DFT results

[r²SCAN] Ba4PtAg2 [C2/m, No. 12]: Vzz(Pt) = -5.18 ×10²¹ V/m², Pt-site field-gradient asymmetry parameter = 0.06
[r²SCAN] Ca4SnP [P4/mmm, No. 123]: net spin moment = 0.00 μB/atom
[r²SCAN] AgPdIrF6 [P42nm]: Vzz(Ir) = 10.1 ×10²¹ V/m², Ir-site field-gradient asymmetry parameter = 0.20, absolute value of eQV_zz/h at the iridium nucleus = 199 MHz, frequency of the uppermost Ir NQR line = 100 MHz
[r²SCAN] Ti3Nb3Sn2 [R32]: Curie-Weiss temperature θCW = 72 K
[HSE06 + spin-orbit coupling] La2SiO5 [C2/c, No. 15], conduction-band electrons: Seebeck coefficient (1e+21 cm⁻³ doping, 600 K) = -9 μV K⁻¹
[r²SCAN] Sr3IrAg [C2/m, No. 12]: average Bader volume per Sr atom = 28.2 Å³, average Bader volume per Ir atom = 38.4 Å³, average Bader volume per Ag atom = 50.9 Å³
[r²SCAN] K2Os(OH)6 [P-1, No. 2]: VB1–VB2 splitting in the spin channel of the VBM = 0.56 eV
[r2SCAN with HSE06 band edges] SrCaSi [Pnma], interstitial Sr, in the growth that favours it most (remark: further charges may be stable): E_f(q = +2, EF = E_VBM) = 1.33 eV, E_f(q = +1, EF = E_VBM) = 2.16 eV
[r²SCAN] La6SnO12 [P-1, No. 2]: lanthanum 5d density of states at the Fermi energy per eV per lanthanum atom = 0.016, lanthanum 4f density of states at the Fermi energy per eV per lanthanum atom = 0.020, tin 5s density of states at the Fermi energy per eV per tin atom = 0.001, tin 5p density of states at the Fermi energy per eV per tin atom = 0.002, oxygen 2p density of states at the Fermi energy per eV per oxygen atom = 0.28
[HSE06 + spin-orbit coupling] Cs2Zn3S4 [Ibam, No. 72], conduction-band electrons: (PF/τ)_max (300 K) = 4.5 ×10¹⁰ W/(m K² s), (PF/τ)_max (900 K) = 33 ×10¹⁰ W/(m K² s)
[r2SCAN + spin-orbit coupling] rhombohedral Sb2Se3 [R-3m], holes (remark: The undoped crystal's own electrons and holes change the coefficient by 10 μV/K or more up to 10¹⁸ per cm³ at 300 K, up to 10¹⁹ at 600 K and up to 10²⁰ at 900 K, and the second set's often at heavier doping and lower temperature too. Those values hang on the gap, and on giving electrons and holes the same relaxation time. r2SCAN usually makes a gap too narrow. HSE06 gives these bands a gap of 0.19 eV): Seebeck coefficient (1e+21 cm⁻³ doping, 300 K) = 42 μV K⁻¹
[r2SCAN+rVV10] Rb2IrBr2Cl4 [I4/mmm], 193Ir Mössbauer spectrum: QS(Ir) = 2.63 mm/s, Vzz(Ir) = 17.1 ×10²¹ V/m², Ir-site field-gradient asymmetry parameter = 0.00
[r²SCAN] Ba2CoSbO6 [C2/m], 121Sb Mössbauer spectrum: δIS (Sb, rel. to InSb) = 7.54 mm/s, eQV_zz(Sb) = -2.20 mm/s, Vzz(Sb) = 5.01 ×10²¹ V/m², Sb-site field-gradient asymmetry parameter = 0.18
[r2SCAN+rVV10] CrMoSe4 [P-6m2]: square root of the per-axis mean-square displacement (MSD) of Cr at 0 K = 0.042 angstrom, square root of the per-axis mean-square displacement (MSD) of Mo at 0 K = 0.032 angstrom, square root of the per-axis mean-square displacement (MSD) of Se at 0 K = 0.039 angstrom
[r2SCAN + spin-orbit coupling] VCl3 [P-1, No. 2]: anisotropy constant K = 0.016 MJ/m³
[r²SCAN] PuNF [R-3m]: calculated bandgap energy = 0.54 eV